First-principles data

Q: What does DD-PBE0 give for interstitial Cl in amorphous In-Ga-Zn oxide (In:Ga:Zn = 5:1:6) (Fermi level at the conduction band minimum, against ½Cl2) (remark: a learned potential made the glass; not checked against measurements)?
A: The standard deviation of the formation energy over sites, charge state -1 is 0.29 eV.

Task: estimate the HISS result for an O vacancy in amorphous In-Si-Zn oxide (In:Si:Zn = 3:1:2) (Fermi level at the conduction band minimum, against ½O2) (remark: a learned potential made the glass; not checked against measurements; some of its traps are shallow in r2SCAN, and may ionise in a larger cell).
Answer: standard deviation of the formation energy over sites, charge state 0 0.75 eV

Q: What does HSE06 give for interstitial oxygen in low-density amorphous InGaZnO₄ (4.75 g/cm³) (electron chemical potential at the CBM, ½O₂ as the reservoir) (remark: a learned potential made the glass; not checked against measurements, and a related check on crystals missed)?
A: The standard deviation of the formation energy over sites, charge state -2 is 0.36 eV.

Q: What does HSE06 (relaxed in HSE06) give for V_O defect in amorphous In-Hf oxide, In/Hf = 5/1 (electron chemical potential at the CBM, ½O₂ as the reservoir) (remark: a learned potential made the glass; not checked against measurements; some of its traps are shallow in r2SCAN, and may ionise in a larger cell)?
A: The standard deviation of the formation energy over sites, charge state 0 is 0.48 eV.

Q: What does HISS give for interstitial H in amorphous In-W-O with an In/W atomic ratio of 14/1 (electron chemical potential at the CBM, ½H₂ as the reservoir) (remark: a learned potential made the glass; not checked against measurements; single trapped electrons weren't searched, and may be lower in hybrids)?
A: The standard deviation of the formation energy over sites, charge state +1 is 0.31 eV and the standard deviation of the formation energy over sites in charge state -1 (only hydride configurations counted for charge -1) is 0.22 eV.

Q: What does HSE06 (relaxed in HSE06) give for H_i defect in amorphous In-Ga-Sn oxide, cation ratio In:Ga:Sn = 1:1:1 (electron chemical potential at the CBM, ½H₂ as the reservoir) (remark: a learned potential made the glass; not checked against measurements; some of its traps are shallow in r2SCAN, and may ionise in a larger cell)?
A: The standard deviation of the formation energy over sites, charge state -1 is 0.38 eV.

Q: What does r2SCAN give for one H sitting in an O vacancy of amorphous In-Sn oxide having In:Sn = 1:1 (Fermi level at E_c, μ referenced to ½E[O₂] and ½E[H₂]) (remark: a learned potential made the glass; not checked against measurements; some of its traps are shallow in r2SCAN, and may ionise in a larger cell; at some sites another trap is over 1 eV lower)?
A: The standard deviation of the formation energy over sites, charge state -1 is 0.82 eV.

Task: estimate the HSE06 (relaxed in HSE06) result for one H sitting in an O vacancy of amorphous Sn-Zn oxide having Sn:Zn = 1:1 (Fermi level at E_c, μ referenced to ½E[O₂] and ½E[H₂]) (remark: a learned potential made the glass; not checked against measurements).
Answer: standard deviation of the formation energy over sites, charge state +1 0.53 eV

Q: What does HISS give for interstitial H in amorphous In2O3 (in cells of 150 atoms) (electron chemical potential at the CBM, ½H₂ as the reservoir) (remark: a learned potential made the glass; not checked against measurements)?
A: The standard deviation of the formation energy over sites, charge state +1 is 0.30 eV and the standard deviation of the formation energy over sites in charge state -1 (only hydride configurations counted for charge -1) is 0.44 eV.

Q: What does HISS give for Cl_i defect in amorphous In-Ga-Zn oxide, cation ratio In:Ga:Zn = 4:1:1 (electron chemical potential at the CBM, ½Cl₂ as the reservoir) (remark: a learned potential made the glass; not checked against measurements)?
A: The standard deviation of the formation energy over sites, charge state -1 is 0.47 eV.

Q: What does HISS give for interstitial O in amorphous In-Ga-Zn oxide (In:Ga:Zn = 5:1:3) (Fermi level at the conduction band minimum, against ½O2) (remark: a learned potential made the glass; not checked against measurements, and a related check on crystals missed)?
A: The standard deviation of the formation energy over sites, charge state -2 is 0.39 eV.

Q: What does DD-PBE0 give for V_O defect in amorphous In-Nb oxide, In/Nb = 5/1 (electron chemical potential at the CBM, ½O₂ as the reservoir) (remark: a learned potential made the glass; not checked against measurements; single trapped electrons weren't searched, and may be lower in hybrids; some of its traps are shallow in r2SCAN, and may ionise in a larger cell; at some sites another trap is over 1 eV lower)?
A: The standard deviation of the formation energy over sites, charge state 0 is 0.64 eV.

Q: What does r2SCAN give for interstitial F in amorphous In-Zn oxide (In:Zn = 1:2) (Fermi level at the conduction band minimum, against ½F2) (remark: a learned potential made the glass; not checked against measurements)?
A: The standard deviation of the formation energy over sites, charge state -1 is 0.22 eV.

Task: estimate the DD-PBE0 result for interstitial Cl in amorphous Ga-Zn-O with an Ga/Zn atomic ratio of 1/5 (electron chemical potential at the CBM, ½Cl₂ as the reservoir) (remark: a learned potential made the glass; not checked against measurements).
Answer: standard deviation of the formation energy over sites, charge state -1 0.41 eV

Task: estimate the DD-PBE0 result for one H sitting in an O vacancy of amorphous Ga-Sn oxide having Ga:Sn = 1:1 (Fermi level at E_c, μ referenced to ½E[O₂] and ½E[H₂]) (remark: a learned potential made the glass; not checked against measurements).
Answer: standard deviation of the formation energy over sites, charge state +1 0.33 eV

Task: estimate the DD-PBE0 result for one H atom captured in an O vacancy in a-GaSnZnO_x (Ga:Sn:Zn = 1:2:4) (Fermi level at E_c, μ referenced to ½E[O₂] and ½E[H₂]) (remark: a learned potential made the glass; not checked against measurements; some of its traps are shallow in r2SCAN, and may ionise in a larger cell; at some sites another trap is over 1 eV lower).
Answer: standard deviation of the formation energy over sites, charge state -1 0.40 eV

Q: What does HSE06 (relaxed in HSE06) give for a substitutional chlorine impurity (Cl_O) in an amorphous oxide of In and Ga in the atomic ratio 1:1 (Fermi level at E_c, μ referenced to ½E[Cl₂] and ½E[O₂]) (remark: a learned potential made the glass; not checked against measurements)?
A: The standard deviation of the formation energy over sites, charge state +1 is 0.35 eV.